Calculated properties

Within HSE06+D3(BJ)//r²SCAN+rVV10, a supported Ru6 cluster on SiO2(101) in the α-cristobalite phase (NH2 density 4.9 nm⁻²) (lowest form found, unreacted with the surface) (remark: the same calculation in r2SCAN+rVV10 missed its lab check; may include a change of the surface itself; rests on an intact structure that is metastable against reacting with the surface; the surface is metastable, as it has a lower form) is found to have a dissociation energy into adsorbed 4-atom and 2-atom clusters of 3.52 eV.